Simulation summary

Calculations on rhombohedral Co2NiAl4 [R-3m, No. 166] with DFT-r2SCAN yield a mean Bader charge (Co) of -2.95 e, a mean Bader charge (Ni) of -1.34 e and a mean Bader charge (Al) of 1.81 e.

With DFT-r2SCAN, we obtain for orthorhombic Pt2ZnGa3 [Pmc21, No. 26] a mean Bader charge (Pt) of -1.17 e, a mean Bader charge (Zn) of 0.51 e and a mean Bader charge (Ga) of 0.61 e.

Calculations on tetragonal W4Mo3Cr [P4/mmm, No. 123] with DFT-r2SCAN yield a mean Bader charge (W) of -0.10 e, a mean Bader charge (Mo) of 0.04 e and a mean Bader charge (Cr) of 0.28 e.

With r²SCAN+rVV10, we obtain for tetragonal RbTl2VSe4 [I-42m, No. 121] a mean Bader charge (Rb) of 0.80 e, a mean Bader charge (Tl) of 0.54 e, a mean Bader charge (V) of 1.43 e and a mean Bader charge (Se) of -0.83 e.

With DFT-r2SCAN, we obtain for monoclinic Tl2Mg(SeO4)2·6H2O [P21/c, No. 14] a mean Bader charge (Tl) of 0.85 e, a mean Bader charge (Mg) of 1.78 e, a mean Bader charge (H) of 0.64 e, a mean Bader charge (Se) of 2.94 e and a mean Bader charge (O) of -1.22 e.

Calculations on tetragonal Cr2FeZnN [P4/mmm, No. 123] with DFT-r2SCAN yield a mean Bader charge (Cr) of 0.83 e, a mean Bader charge (Fe) of 0.40 e, a mean Bader charge (Zn) of -0.41 e and a mean Bader charge (N) of -1.66 e.

Calculations on trigonal Ba3Sc2UO9 [P-3m1, No. 164] with DFT-r2SCAN yield a mean Bader charge (Ba) of 1.59 e, a mean Bader charge (Sc) of 2.08 e, a mean Bader charge (U) of 2.91 e and a mean Bader charge (O) of -1.31 e.

With r²SCAN+rVV10, we obtain for monoclinic CsTl2U3S8 [Cm, No. 8] a mean Bader charge (Cs) of 0.84 e, a mean Bader charge (Tl) of 0.58 e, a mean Bader charge (U) of 2.14 e and a mean Bader charge (S) of -1.05 e.

Calculations on monoclinic C16H10HgN4S4 [C2, No. 5] with r²SCAN+rVV10 yield a mean Bader charge (Hg) of 0.66 e, a mean Bader charge (C) of 0.15 e, a mean Bader charge (N) of -1.29 e, a mean Bader charge (H) of 0.07 e and a mean Bader charge (S) of 0.38 e.

With DFT-r2SCAN, we obtain for orthorhombic Gd2W3O12 [Pbcn, No. 60] a mean Bader charge (Gd) of 2.31 e, a mean Bader charge (W) of 2.99 e and a mean Bader charge (O) of -1.13 e.

Calculations on triclinic C8H8NO9Pr [P-1, No. 2] with r²SCAN+rVV10 yield a mean Bader charge (N) of -1.34 e, a mean Bader charge (H) of 0.42 e, a mean Bader charge (Pr) of 2.38 e, a mean Bader charge (C) of 0.88 e and a mean Bader charge (O) of -1.27 e.

Calculations on tetragonal Zr3Pd2Zn [P4mm, No. 99] with DFT-r2SCAN yield a mean Bader charge (Zr) of 1.05 e, a mean Bader charge (Pd) of -1.28 e and a mean Bader charge (Zn) of -0.35 e.

With DFT-r2SCAN, we obtain for YZnGa [P-6m2] a mean Bader charge (Y) of 1.62 e, a mean Bader charge (Zn) of -0.68 e and a mean Bader charge (Ga) of -0.94 e.

With DFT-r2SCAN, we obtain for tetragonal FeRh4Zn2Si [P4/mmm, No. 123] a mean Bader charge (Fe) of 0.75 e, a mean Bader charge (Rh) of -0.62 e, a mean Bader charge (Zn) of 0.49 e and a mean Bader charge (Si) of 0.77 e.

With DFT-r2SCAN, we obtain for HfPd4Pt3 [Immm] a mean Bader charge (Hf) of 1.97 e, a mean Bader charge (Pd) of -0.08 e and a mean Bader charge (Pt) of -0.55 e.

With DFT-r2SCAN, we obtain for tetragonal LaAgAuAl2 [I-4m2, No. 119] a mean Bader charge (La) of 1.56 e, a mean Bader charge (Ag) of -1.19 e, a mean Bader charge (Au) of -1.99 e and a mean Bader charge (Al) of 0.82 e.